Calculated properties

With PBEsol+D3, we obtain for CdAlInO4 (Imma, No. 74) (remark: doubtful: it includes the strain energy of another functional's geometry) a formation energy referenced to the Fd-3m phases of CdIn2O4 and CdAl2O4 of 29.15 meV atom⁻¹.